HfO2 in Pca2_1, Vac_O–Vac_O pair, charge -1, spin 1/2, on the O site with 4 Hf at a mean 2.18 Å and the O site with 4 Hf at a mean 2.18 Å, about C1 symmetry, nucleus: Hf with 6 O at 2.03 to 2.20 Å, 3.32 Å from the atom with the most spin; r²SCAN on HSE06 geometries (remark: this charge is never the stable one; the electron may be partly the host's own); Voronoi spin population of the atom: 0.042 electrons
Si, S_Si–B_Si pair, charge 0, spin 1/2, about C3v symmetry, nucleus: Si with 4 Si at 2.35 to 2.38 Å, 3.79 Å from the atom with the most spin, mean of 6 alike; PBEsol on HSE06 geometries (remark: probably depends on the cell's size); Voronoi spin population of the atom: 0.011 electrons
C in Fd-3m, Cl on C's site, charge -1, spin 1, about C2v symmetry, nucleus: C with 4 C at 1.53 to 1.55 Å, 2.33 Å from the atom with the most spin, mean of 4 alike; r²SCAN on HSE06 geometries; Voronoi spin population of the atom: 0.029 electrons
3C-SiC in F-43m, vacancy of C next to a vacancy of Si, 3C polytype, charge +1, spin 3/2, about C3v symmetry, nucleus: Si with 4 C at 1.88 to 1.89 Å, 4.61 Å from the atom with the most spin, mean of 3 alike; HSE06 (remark: a state with opposed spins is lower; not HSE06's ground state); Voronoi spin population of the atom: 0.007 electrons; s-projected spin magnetization within the atom's PAW sphere: 0.001 electrons; l = 1 component of the spin population in the atom's PAW sphere: 0.003 electrons; d-orbital spin population in the atom's PAW sphere: 0.001 electrons